First-principles data

Formula  Symmetry  Method  Formation energy from the elements [eV/atom]
Sn2Pb4C3Ge3  P3m1  r2SCAN  0.83